DFT results

PBE0-D3(BJ)//ωB97X-D3(BJ) predicts that the gas-phase dissociative ionization e⁻ + SiMe(OMe)3 → SiMe(OMe)2 + OCH3⁺ (rearranged) + 2 e⁻ (remark: not checked against measurements) has a minimum energy thermochemically required for the reaction at 0 K of 12.30 eV.